Calculated properties

G0W0@r2SCAN + r2SCAN relaxation energies predicts that a Nb atom occupying a Si lattice site in β-Si3N4 (remark: less sure for a partly filled d or f shell; the host's gap may be too narrow; not converged with the cell's size; not checked against measurements) has a (+/0) CTL above the VBM of 2.94 eV.
r2SCAN+rVV10 predicts that a free-standing Hf0.5Zr0.5O2 slab (parent phase: polar orthorhombic Pca21, orientation: (011), cation layers: 8) (c is the polar axis, cation planes alternate between Hf and Zr, top and bottom surfaces each have 1 O replaced by 1 × 2 Cl per cell (37 Å²), face names follow the as-cut polarization) (remark: not checked against measurements; the film left that phase as it relaxed, and what it became depends on the search) has a deviation of the cation interplanar spacing d_1,2 from its bulk value (planes indexed from the surface with positive polarization charge) of -15.1 %, a deviation of the cation interplanar spacing d_2,3 from its bulk value (planes indexed from the surface with positive polarization charge) of 9.8 %, a deviation of the cation interplanar spacing d_3,4 from its bulk value (planes indexed from the surface with positive polarization charge) of -4.1 %, a deviation of the cation interplanar spacing d_4,5 from its bulk value (planes indexed from the surface with positive polarization charge) of 3.6 %, a deviation of the cation interplanar spacing d_5,6 from its bulk value (planes indexed from the surface with positive polarization charge) of -2.3 % and a deviation of the cation interplanar spacing d_6,7 from its bulk value (planes indexed from the surface with positive polarization charge) of 7.8 %.
r2SCAN+rVV10 gives antipolar orthorhombic (Pbca) ZrO2 with Y on 12.5% of the cation sites and compensating vacancies on 3.12% of the O sites, with the dopants clustered on neighbouring sites (unstrained Zr28Y4O62 supercell) a mean atomic charge of Y from Bader analysis of 2.24 e, a mean atomic charge of Zr from Bader analysis of 2.68 e and a mean atomic charge of O from Bader analysis of -1.36 e.
harmonic transition-state theory on RPBE//rev-vdW-DF2 predicts that surface decomposition of NbH3* to NbH2* + H* on the Si termination of NbSi2(10-12) (remark: the surface itself rearranges; no saddle, and the path may rise further) has a log10 of the forward rate constant in s⁻¹ at 200 °C of 12.2, a log10 of the forward rate constant in s⁻¹ at 300 °C of 12.3, a log10 of the forward rate constant in s⁻¹ at 400 °C of 12.4 and a log10 of the reverse reaction rate per site in s⁻¹ at unit coverages and 300 °C of 9.2.
RPBE ΔSCF on r2SCAN+rVV10 geometries predicts that a C atom (in C14H17Ru; bonded to C and Ru, and to 3 Ir of the surface) of reacted Ru(EtCp)2 (split into C14H17Ru (on Ir) and H (on Ir)) on clean (111) surface of iridium (adsorbed at a surface density of 0.98 × 10¹⁴ per cm²) (remark: its lab check passed, but had no case like this; other products may be lower) has a C 1s BE (vs. E_F, one-point calibration to experiment) of 284.24 eV.
rev-vdW-DF2//r2SCAN+rVV10 predicts that the removal of one surface atom as InCl(g) on initially clean InP(110) after adsorption of 12.2 Cl atoms per nm² (lateral cell area of 1.47 nm²) (remark: not checked against measurements; a rebuilt layer, which a real surface needn't reach; an upper bound) has an E_removal (easiest site found, any ligands from the surface) of 1.91 eV.
rev-vdW-DF2 predicts that a heterobilayer with GaSe-structured AlTe on top of polar α-In2Se3 (1×1 on 1×1 cells, the polar layer strained to fit, the polar layer's dipole away from GaSe-type AlTe, which lies on its sixfold side) (remark: not checked against measurements) has a VB edge position relative to E_vac on the upper side of -5.390 eV and an E_CBM w.r.t. the vacuum above the top surface of -5.176 eV.
r2SCAN+rVV10 predicts that C adatom on a freestanding 1T-phase SnS2 monolayer (remark: depends on the cell's size; the same atoms are lower as another defect; such values missed their lab check) has a (-/2-) CTL above the VBM of 2.71 eV, a (-/2-) CTL below the CBM of -0.76 eV and an absolute (-1/-2) transition level (vacuum level = 0) of -4.40 eV.
r2SCAN predicts that a Ni atom occupying a Ti lattice site in rutile TiO2 has an unpaired electron count at charge 0 of 0.0, an unpaired electron count at charge -1 of 1, an unpaired electron count at charge -2 of 2, a local magnetic moment on the Ni atom in charge state -1, within its PAW sphere of 0.86 Bohr magnetons and a local magnetic moment on the Ni atom in charge state -2, within its PAW sphere of 1.61 Bohr magnetons.
PBEsol predicts that Ti-site Mn at an ⟨a⟩ edge dislocation of the prismatic slip system in Ti (P63/mmc) (Burgers vector b = 1/3⟨11-20⟩, dislocation line ∥ [0001], glide plane (1-100), defect spacing along the line 9.2 Å) has a d_NN(Mn) at the dislocation core of 2.3 Å, a q_Löwdin(Mn) at the dislocation core of 0.05 e, a distance of the lowest-energy site from the dislocation core centre of 1.5 Å and a ΔV/V (Voronoi) of its most favorable site in the clean core of -4.4 %.
rev-vdW-DF2 gives the reaction CH3C(CH2)CH3* → CH3C(CH)CH3* + H* on Ru(10-15) (remark: this method missed its lab check) a forward activation barrier from the adsorbed reactant of 0.57 eV and a saddle-point energy with respect to the gaseous reactant of -1.23 eV.
r2SCAN with HSE06 band edges predicts that interstitial P in BN (F-43m) (remark: a lower state may be missing; an unsure finite-size correction; the guest may have taken a host atom's site) has a ZPL position for electron capture by a center of charge +3 of 3.47 eV, a structural relaxation energy after a defect of charge +3 captures an electron of 2.20 eV, an average phonon energy ⟨ħω⟩ for electron trapping at a defect of charge +3 of 33 meV, a lower bound on the electron–phonon coupling strength (Huang–Rhys S) for electron capture at defect charge +3 of 67.1, a classical barrier for nonradiative electron capture in the +3 charge state of 0.18 eV and an emission FWHM at 300 K for electron capture in charge state +3 of 0.84 eV.
ωB97X-D3(BJ) gives gaseous Hf(OMe)4(AsH3)⁻ (doublet, rearranged, anion of: (arsine)tetramethoxohafnium) a ZPE correction of 5.070 eV.
ωB97M-V//ωB97X-D3(BJ) gives gaseous MoO2S (name: dioxosulfidomolybdenum) (remark: not checked against measurements) a vertical ionization potential of 9.82 eV, an adiabatic IP of 9.51 eV, a vertical electron affinity of 3.23 eV, an adiabatic electron affinity of 3.54 eV and an anion vertical detachment energy of 3.81 eV.
ωB97M-V//r2SCAN+rVV10 gives the ligand transfer F* + AlCl(CH3)2 → CH3* + AlFCl(CH3), which hands CH3 to a top Sc atom (originally bonded to 5 F) on five-coordinate site of ScF3(100) (lateral cell area of 1.62 nm²) (remark: not checked against measurements; the product has a lower form) an energy of the separated products relative to the separated reactants of 1.28 eV and a product desorption energy of 3.11 eV.
HSE06 gives a vacancy of Ga next to a vacancy of N in wurtzite GaN (P63mc) (charge +1, spin 1/2, about C1 symmetry) a N↑ − N↓ summed over all Ga atoms of -0.01 electrons and a N↑ − N↓ summed over all N atoms of 1.01 electrons.